DFT results

| Crystal | Case | Theory | Remark | Result |
|---|---|---|---|---|
| hydrogen-passivated Si(100)-2×1 surface with one H bonded to each dimer Si atom | reaction Si-H* + SiH3(NSi2H6) → Si-SiH3* + disilazane (ligand exchange on a hydrogen-ended surface), calculated in a cell of 1.18 square nanometers | RPBE//r²SCAN+rVV10 | not checked against measurements | adsorption energy before reaction (negative if bound) 0.35 eV; reaction energy (from the separated reactants to the separated products) 0.20 eV; reaction energy (from the separated reactants to the adsorbed products, before desorption) 0.46 eV; desorption energy of the gaseous product -0.26 eV |
| α-cristobalite SiO2(101) slab terminated by 4.9 single Si–OH groups per nm² of surface | etch step (*O)3SiF + H2(g) → (*O)2SiHF + *OH (H2 breaking the Si-O back bond), computational cell spanning 1.63 nm² in the surface plane | HSE06-D3(BJ)//r²SCAN+rVV10 | not checked against measurements | adsorption energy before reaction (negative if bound) -0.08 eV; reaction energy (from the separated reactants to the product) 1.36 eV; reaction energy (from the separated reactants to the product, at the best site found) 0.93 eV |